With HSE06 hybrid DFT, we obtain for fergusonite LuTaO₄ [C2/c] (biaxially strained by +0.5% in the (001) plane) a longest O bond length in the first coordination shell of 1.940 Å and a relative change in the (001) interplanar spacing of -0.414 %. Calculations on Sr₅CaO₆ [C2/m] (biaxially strained by -2% in the (010) plane) with HSE06 hybrid DFT yield a longest O bond length in the first coordination shell of 2.620 Å and a relative change in the (010) interplanar spacing of 1.290 %. With HSE06 hybrid DFT, we obtain for ScBiO₄ [Cmmm] (external pressure of 2 GPa) a longest O bond length in the first coordination shell of 2.124 Å and a ΔV/V of -1.160 %. Calculations on C₂H₅N₃O₃ [Cc] (external pressure of 3 GPa) with r2SCAN+D3(BJ) yield a longest O bond length in the first coordination shell of 1.242 Å and a ΔV/V of -9.779 %.